Calculated properties

Compound; Space group; Case; Method; Remark; Result
diamond cubic elemental silicon; #227; Ge–H complex (Ge_Si–Hᵢ), net charge +1 e; r2SCAN meta-GGA; "such values missed their lab check; one k-point can split like atoms by about 0.3 eV; the frozen core may make Si's shifts 10 to 20% too large"; "initial-state Si 2p core-level shift ΔE_B with respect to the perfect crystal for the atom at 2.4 Å from the defect centre 0.87 eV; initial-state Si 2p core-level binding-energy shift relative to the perfect crystal, averaged over 2 atoms 2.6 Å from the defect center 0.46 eV; initial-state Si 2p core-level shift ΔE_B with respect to the perfect crystal for the atom at 2.7 Å from the defect centre 0.47 eV; initial-state Si 2p core-level binding-energy shift relative to the perfect crystal, averaged over 3 atoms 3.6 Å from the defect center 0.35 eV; initial-state Si 2p core-level binding-energy shift relative to the perfect crystal, averaged over 4 atoms 3.9 Å from the defect center 0.31 eV; initial-state Si 2p core-level binding-energy shift relative to the perfect crystal, averaged over 3 atoms 4.2 Å from the defect center 0.27 eV"
Si2N2O; Cmc21; O on N's site next to a vacancy of N, charge 0; r2SCAN meta-GGA; "such values missed their lab check; the frozen core may make Si's shifts 10 to 20% too large"; initial-state Si 2p core-level shift ΔE_B with respect to the perfect crystal for the atom at 3.6 Å from the defect centre 0.21 eV
4H-carborundum; -; B–C complex (B_C–Cᵢ), 4H polytype, -1 charge state, C site with 4 Si neighbors at 1.89 Å; r2SCAN meta-GGA; "such values missed their lab check; the frozen core may make Si's shifts 10 to 20% too large"; "initial-state Si 2p core-level binding-energy shift relative to the perfect crystal, averaged over 2 atoms 2.0 Å from the defect center -0.55 eV; initial-state Si 2p core-level shift ΔE_B with respect to the perfect crystal for the atom at 2.1 Å from the defect centre -1.23 eV; initial-state Si 2p core-level shift ΔE_B with respect to the perfect crystal for the atom at 2.4 Å from the defect centre -1.05 eV; initial-state Si 2p core-level shift ΔE_B with respect to the perfect crystal for the atom at 2.5 Å from the defect centre -0.63 eV"
alpha-quartz silicon(IV) oxide; #154; Ir atom occupying a Si lattice site (IrSi), net charge +1 e; r2SCAN meta-GGA; "such values missed their lab check; the frozen core may make Si's shifts 10 to 20% too large"; "initial-state Si 2p core-level binding-energy shift relative to the perfect crystal, averaged over 2 atoms 3.1 Å from the defect center 1.10 eV; silicon 2p initial-state core-level shift (CLS) in binding energy with respect to the pristine crystal, for the one atom with the lower value among 2 inequivalent types 3.2 Å from the center of the defect 0.81 eV; initial-state Si 2p core-level shift (CLS, binding-energy scale) from pristine bulk for one atom in the shell 3.2 Å from the defect center, higher in value of the shell's 2 site classes 1.25 eV"
β-trisilicon tetranitride; -; Al–H complex (Al_Si–Hᵢ), net charge 0 e; r2SCAN meta-GGA; such values missed their lab check; initial-state Si 2p core-level shift ΔE_B with respect to the perfect crystal for the atom at 3.9 Å from the defect centre -0.28 eV
zincblende SiGe; -; S atom occupying a Si lattice site (SSi), chemically ordered alloy, defect charge 0; r2SCAN meta-GGA; "such values missed their lab check; one k-point can split like atoms by about 0.3 eV; the frozen core may make Si's shifts 10 to 20% too large"; "initial-state Si 2p core-level binding energy shift relative to the pristine crystal, averaged over 8 atoms at 3.9 Å from the defect center (lower value of 2 inequivalent site types at that distance) 0.05 eV; silicon 2p initial-state chemical shift in binding energy, referenced to the perfect lattice and averaged over the 3 atoms in the higher-valued of 2 distinct sets lying 3.9 Å from the centre of the defect 0.10 eV"
zircon (ZrSiO₄); -; H at an interstitial site (Hᵢ), net charge +1 e; r2SCAN meta-GGA; "such values missed their lab check; the frozen core may make Si's shifts 10 to 20% too large"; "initial-state Si 2p core-level shift ΔE_B with respect to the perfect crystal for the atom at 2.2 Å from the defect centre 0.80 eV; initial-state Si 2p core-level shift ΔE_B with respect to the perfect crystal for the atom at 2.5 Å from the defect centre 0.35 eV; initial-state Si 2p core-level shift ΔE_B with respect to the perfect crystal for the atom at 3.3 Å from the defect centre 0.26 eV"